DFT results

When Pm-3m BaZrO3(100), distorted by relaxation, on Fm-3m Ir(100) is calculated with r²SCAN+rVV10 (remark: carriers leaked into the film; an idealized interface; this method failed its lab check), the inverse areal capacitance of the interface with ions held fixed is -2.3 m²/F and the excess equivalent oxide thickness Δteq at fixed ionic positions is -0.8 Å.

When Ni(111) deposited on Li₃PO₄(010) is calculated with r²SCAN+rVV10, the interfacial spacing d is 2.40 Å.